| Compound | Symmetry | Method | Result |
|---|---|---|---|
| NbRu2Al | Fm-3m | DFT (PBEsol) | energy of formation -0.64 eV per atom |
| zincblende GeC | - | DFT-LDA | bulk modulus 200 GPa |